Formula	Space group	Case	Functional	Result
Sc3Y2N5	C2/m	on the lattice of Sc3In2N5	PBEsol	avg. NN distance r<sub>NN</sub> 2.227 angstrom; ⟨d<sub>NN</sub>⟩ (Y site, 6-fold coordination) 2.321 angstrom
Mn<sub>3</sub>V<sub>4</sub>NdO<sub>12</sub>	No. 12	-	PBE+U	length of lattice vector a 10.68 angstrom; b lattice parameter 7.665 angstrom; c-axis lattice parameter 7.528 angstrom; β (conventional cell) 134.8 deg